SnCO3 [Pnma, orthorhombic]
functional: DFT (r2SCAN)
conduction-band effective mass along b: 0.70 m_0
effective electron mass in the c direction: 1.9 m_0
electron effective mass along [100]: 3.3 m_0

CdK2Cl4 [Pbam, orthorhombic]
functional: r²SCAN+rVV10 shifted to the HSE06 gap
n (E ∥ a, λ = 589 nm): 1.69
index of refraction for b-polarized light (589 nm): 1.70
refractive index along the c axis at 589 nm: 1.70